Calculated properties

According to binary-encounter-Bethe (BEB) theory on G0W0 levels//ωB97X-D3(BJ), gaseous ZrCpCl2 (name: dichloro(cyclopentadienyl)zirconium) (remark: not checked against measurements) has a total electron impact ionisation cross-section at 8 eV of 0.152 Å², a total electron impact ionisation cross-section at 10 eV of 0.503 Å², a total electron impact ionisation cross-section at 12 eV of 1.52 Å², a total electron impact ionisation cross-section at 15 eV of 4.65 Å², a total electron impact ionisation cross-section at 20 eV of 9.98 Å² and a total electron impact ionisation cross-section at 30 eV of 17.1 Å². At the PBEsol on r²SCAN+rVV10 geometries level, perovskite SrTiO3:Na,Ta (1 Na_Sr + 1 Ta_Ti per 8 f.u.) (SG Cm, 1 SQS, stress = 0, pseudocubic a ≤ b ≤ c) (remark: this method missed its lab check) shows a clamped-ion permittivity ε∞,a of 5.97, a relative permittivity at optical frequencies for E ∥ b of 5.96 and an electronic (ion-clamped) permittivity along c of 5.96. At the harmonic transition-state theory on RPBE//rev-vdW-DF2 level, the reaction CH3OH* → CH3* + OH* on Rh(111) precovered with 1.9 (EtCp) per nm² (in-plane cell area 1.57 nm²) shows a log₁₀ of the forward rate constant kf (s⁻¹) at 200 °C of -11.6, a log₁₀ of the forward rate constant kf (s⁻¹) at 300 °C of -7.5, a log₁₀ of the forward rate constant kf (s⁻¹) at 400 °C of -4.5, a log10 of the site-normalized backward rate constant in s⁻¹ at unit coverages, 300 °C of -4.4 and a base-10 logarithm of the reaction probability per incident gas molecule at 300 °C, if not blocked by the layer of -23.4. According to TASK on r²SCAN geometries, Mn-doped Si (Fd-3m, 7.7×10²⁰ cm⁻³, 1.56 at.% substitutional Mn) (ordered neutral dopants, r2SCAN lattice parameters of the pristine host, site symmetry -43m, spin-orbit coupling neglected) (remark: not checked against measurements; its carriers are neither clearly free nor bound; the valence band edge is ill-defined) has a calculated mean energy of the second-lowest majority-spin impurity band in the gap above the valence band edge of 0.42 eV, a calculated lowest energy of the second-lowest majority-spin impurity band in the forbidden gap, measured from the valence-band maximum of 0.21 eV, a calculated top edge of the second-lowest spin-majority impurity band in the band gap relative to the valence band maximum of 0.69 eV, an occupation of the second majority-spin in-gap impurity band counted up from the lowest of 6 %, an on-site Mn contribution to the second-lowest majority-channel impurity band in the forbidden gap of 25 % and a weight of the second-lowest majority-spin in-gap impurity band on the atoms neighboring Mn of 27 %. At the transition-state theory on r²SCAN+rVV10 level, a single F adatom on bare rutile TiO2(110) (remark: this method missed its lab check on barriers; it may desorb before it hops; the search for paths was incomplete; a saddle lies slightly off the traced path; may depend on the cell and k-mesh; depends on the slab's thickness) shows a Γ_hop per path in the second easiest direction at 25 °C of 6.7e-40 s⁻¹, a Γ_hop per path in the second easiest direction at 100 °C of 1.8e-29 s⁻¹, a Γ_hop per path in the second easiest direction at 250 °C of 1.4e-17 s⁻¹ and a Γ_hop per path in the second easiest direction at 400 °C of 5.7e-11 s⁻¹. At the r²SCAN+rVV10 level, the reaction Nb-O + H2S → Nb-SH + H-O of one molecule with one Nb-O bond in Nb2O5 glass (for one 1.83 Å Nb–O bond selected for low product energy, attacked Nb coordinated by 5 O, leaving O by 2 Nb, Nb–O–Nb angle 109°) (remark: not checked against measurements; a learned potential made the glass; the search is unsure in glasses with a metal) shows an insertion energy of the intact molecule from the gas phase to a site beside the bond in the empty glass of -0.25 eV. At the r²SCAN+rVV10 on rev-vdW-DF2 geometries level, an ordered monolayer of the sulfonic acid C4H10O3S (R-SO3H → RSO3* + ½ H2, R = butyl) on bare Al(111) (4.15 molecules per nm², 2 per cell) (remark: not checked against measurements; a thicker slab binds a little more weakly) shows a reaction energy per molecule relative to the uncoated surface and gas-phase molecules (negative = favorable) of -2.44 eV. At the LAK on r²SCAN geometries level, an In atom (neighbours O at 1.98, 2.03, 2.09 and 2.12 Å; nearest metal In at 3.22 Å; 5.45 Å from the defect) at an O vacancy (charge +1; the missing O was bonded to 2 In and 1 Zn; nearest metals In at 2.1 Å, Zn at 2.4 Å, Zn at 2.8 Å, Zn at 3.7 Å and Ga at 4.0 Å) in a-InGaZnO4 at a low density of 4.75 g/cm³ (remark: a learned potential made the glass; this form is never the stable one in HSE06) shows a spin-up minus spin-down s-electron count in the atomic PAW sphere of 0.000 electrons, a p-orbital spin population in the atom's PAW sphere of 0.001 electrons and a d contribution to the atomic spin moment inside the PAW sphere of 0.001 electrons. According to r²SCAN molecular dynamics, the recoil ejection of SiO from the surface of initially bare β-Si3N4(10-10), then modified (2 N replaced by 3 O: 3.0 per nm²) (kick along the outward normal to the group SiO as a whole with ligands that it shared with its neighbours, which has 1 Si-N, 2 Si-O and 1 O-Si bonds to the surface and whose Si lies 1.04 Å below the highest atom, 1.32 nm² cell at 0 K, one trajectory after a recoil of 20.83 eV) has a vertical displacement of SiO at 83.52 fs of 3.53 angstrom and a vertical displacement of SiO at 108.26 fs of 4.01 angstrom. According to HSE06 hybrid DFT, V_O with added H near the a-HfO2/a-Al2O3 interface (1.9 Å from interface 1 on the amorphous HfO2 side) (remark: one site in one model) has a net spin magnetic moment in charge state 0 of 1 Bohr magnetons, a shortest bond length of the H atom, to Hf, charge state 0 of 2.045 angstrom, a net atomic charge on the H atom from IAO population analysis, charge state 0 of -0.34 e and a largest Hirshfeld atomic magnetic moment, on Hf, in charge state 0 of 0.35 Bohr magnetons. According to r²SCAN+rVV10, the reaction In-O + HBr → In-Br + H-O of one molecule with one In-O bond in In2O3 glass (at one 2.07 Å bond picked for a low transition state and for a low product, with the attacked In bonded to 5 O, and the leaving O to 3 In at angles of 93° and 115° to the bond, in the product) (remark: a learned potential made the glass; other bonds change too; the molecule splits at another bond first; the attacked bond doesn't fully break) has an In–O distance for the scissile bond (attacked to departing atom) of 2.16 angstrom, an interatomic distance from the attacked In center to the Br of the reacting molecule of 2.69 angstrom, an interatomic distance between the reacting molecule's Br and the migrating H of 3.37 angstrom and a r(leaving O···transferred H) of 1.14 angstrom. At the rev-vdW-DF2//r²SCAN+rVV10 level, the etch step H2O2(g) → H2O (near the surface, with no covalent bond to it) + O (on the site's neighbour Si and a further Si), with the surface's Si-Si and P-Si parted (the first reaction of H2O2 near the Si-Si back bond of (*Si)2(*SiH)SiH; doped with P; P in place of a subsurface Si, two bonds from the site) on Si(100)-(2×1):H with one H per dimer atom (simulation cell of 1.18 nm²) (remark: r2SCAN+rVV10 missed its lab check on barriers; a state is metallic, and so sensitive to the k-mesh; another bond may react more easily; for very heavy doping, and the dopant's effect is uncertain by about 0.1 eV) shows an energy barrier from the adsorbed reactants to the transition state of 0.14 eV, a TS energy relative to isolated reactants of -0.16 eV, a backward barrier of 3.61 eV and a largest energy rise from any state to a later one on the reaction profile (overall barrier) of 0.14 eV. According to r²SCAN+rVV10//rev-vdW-DF2, the reaction WOF4(g) + H2(g) + 4/3 NH3(g) → W(s) + 2/3 N2(g) + H2O(g) + 4 HF(g) (remark: this method missed its lab check, putting depositions too far uphill) has a reaction energy (electronic) of 3.41 eV, a reaction free energy ΔG(T = 200 °C, pi = 1 bar for each gas) of 1.86 eV, a reaction free energy ΔG(T = 300 °C, pi = 1 bar for each gas) of 1.53 eV and a reaction free energy ΔG(T = 400 °C, pi = 1 bar for each gas) of 1.20 eV. According to r²SCAN molecular dynamics, one impact of a neutral 5 eV Cl atom on bare Ru(0001) (incident along the normal, on a line that passes 0.77 Å from Ru at the top and 1.30 Å from Ru 2.0 Å below the top, slab at 0 K, at the moment of the greatest force on the projectile) (remark: one trajectory, not a mean) has a F_projectile of 26.7 eV/Å, a separation between the projectile and its nearest Ru neighbour of 1.70 angstrom and a projectile depth below the topmost host atom (negative if above) of -1.46 angstrom. According to r²SCAN+rVV10, a free-standing (101) slab of tetragonal (P42/nmc) Hf0.5Zr0.5O2 with 6 cation layers (indexed on a 3.6 × 3.6 × 5.2 Å cell, Hf and Zr in alternate planes, bare, doped with 1 La for Hf and 1 F for O per 45 Å² cell, dopants in the middle layers) (remark: not checked against measurements; the doped film is only metastable) has a La solution energy with hexagonal La2O3 and HF as sources and monoclinic HfO2 and H2O as sinks of -0.869 eV per La and an unsigned change in vacuum-level step relative to the undoped film of 0.20 eV. At the RPBE on rescaled rev-vdW-DF2 geometries level, outward B diffusion at the Si-terminated (10-11) facet of hexagonal MoSi2 (1.4 B atoms/nm², from the lowest-energy site at a depth of 2.15–4.3 Å to the lowest-energy site within 2.15 Å below the surface) (remark: not checked against measurements; the saddle leads to a state with a displaced host atom; not the effective barrier, as the route passes a lower minimum that would trap the atom) shows an energy of the saddle point relative to the starting site, without zero-point energy of 0.53 eV. According to G0W0@ωB97X-D3(BJ)//ωB97X-D3(BJ), gaseous SnMe3(NH2) (name: amidotrimethyltin) (remark: not checked against measurements) has a binding energy of occupied level 2, counted from the highest, with levels of like energy grouped of 10.4 eV, a binding energy of occupied level 3, counted from the highest, with levels of like energy grouped of 11.8 eV, a binding energy of occupied level 4, counted from the highest, with levels of like energy grouped of 13.9 eV, a binding energy of occupied level 5, counted from the highest, with levels of like energy grouped of 14.2 eV, a binding energy of occupied level 6, counted from the highest, with levels of like energy grouped of 15.5 eV and a binding energy of occupied level 7, counted from the highest, with levels of like energy grouped of 15.7 eV. According to ωB97M-V/SMD//B3LYP-D4, the bond-cleaving attack of HF, accompanied by HCl, on the Si–N bond of the Si3N4 cluster model Si(NH2)F2-N(SiH3)2 in water (3 additional explicit water molecules, 1 M preassociated etchant, associative pathway) (remark: this method missed its lab check) has an electronic energy of the reactant complex relative to the isolated reactants of -50.8 kJ/mol, a TS1 electronic energy relative to infinitely separated reactants (Si-F bond forming, H transferring) of -55.0 kJ/mol, a ΔE_elec of the first intermediate (adduct) vs. separated reactants of -121.5 kJ/mol, a SCF energy of TS2 relative to the separated reactants, Si-O bond making with H transfer of -112.0 kJ/mol, an E_elec rel. to isolated reactants (2nd intermediate, adduct) of -126.7 kJ/mol and a relative electronic energy of TS3 (H transfer, separated reactants set to zero) of -118.9 kJ/mol. According to LAK on r²SCAN geometries, an In atom (bonded to 5 O at 2.07 to 2.30 Å) (the 2nd highest in coupling of 3 such) in amorphous phase of In-Ga-Zn-O with 3:2:1 cation stoichiometry (quenched sample no. 3, free of defects) (remark: such values missed their lab check, which had only other elements; a learned potential made the glass) has a C_Q (e²qQ/h) of ¹¹⁵In of -165 MHz. At the r2SCAN meta-GGA level, an O atom (bonded to 3 In and 1 Ga; 3.98 Å from the defect) at interstitial H (charge -1; as a hydroxyl; nearest metals Ga at 2.4 Å, In at 2.5 Å, In at 2.7 Å, In at 2.9 Å and In at 3.0 Å) in amorphous In-Ga oxide (In:Ga = 2:1) (remark: not checked against measurements; a learned potential made the glass; the structure isn't a minimum in HSE06; it may ionize in a larger cell; metals trap two of the electrons, and in HSE06 such forms are almost never as stable as charge +1; without the cell's charged background, about 0.2 eV higher per unit of positive charge; with the core hole its sign may differ) shows an initial-state O 1s binding energy relative to the average for oxygen in the defect-free film of 0.25 eV and an initial-state ΔBE(O 1s) vs. the same atom without the defect of -0.10 eV. At the RPBE//rev-vdW-DF2 level, the reaction cyclo[C(CH2CH)CHCHCHCH]* + O* → cyclo[C(CH2C)CHCHCHCH]* + OH* on Ir(100) (remark: not checked against measurements) shows a reaction energy with each species adsorbed separately of -0.17 eV. At the r²SCAN+rVV10//rev-vdW-DF2 level, the decomposition of Al(CH3)2Cl* to Al(CH3)2* + Cl* over Al/Ni-terminated NiAl(110) in the presence of coadsorbed CH3 (7.5 nm⁻²) (in-plane cell area 0.94 nm²) (remark: this method puts whole depositions too far uphill; an adsorbed state may be short-lived; the layer rearranges into a higher form than its reference, and a lower one may exist; the layer has a lower arrangement that the search missed) shows a reaction energy with each species adsorbed separately of -0.04 eV. At the r²SCAN with semicore states level, an O atom (bonded to 4 In at 2.10 to 2.40 Å) in amorphous In-Ga-Zn oxide (In:Ga:Zn = 3:1:1) (defect-free, quenched sample 6) (remark: such values missed their lab check; a learned potential made the glass) shows an electric quadrupole coupling constant C_Q of the O-17 nucleus of 1.95 MHz. At the DFT-LDA level, single layer SnGeS2 of SnS type (upper: Ge and S, lower: Sn and S) (in a form that is relaxed from a start with the two planes slid opposite ways, and the metals close together between the chalcogens, on the polar form's lattice) (remark: not checked against measurements) shows a total energy with respect to the polar structure of 256.87 meV per 4-atom cell.